## MoW2O9 [Cmmm]
PBEsol+U results
remark: doubtful: it includes the strain energy of another functional's geometry
E$_{mix}$ (ref. WO$_{3}$ and MoO$_{3}$, both P6/mmm): 0.380 meV/atom